First-principles data

SiB2S (I-42d, tetragonal), (100) slab by r²SCAN -> surface energy 1.25 J/m²
Cu24Al7As (Pm-3m), (111) surface by r²SCAN -> surface energy 1.38 J/m²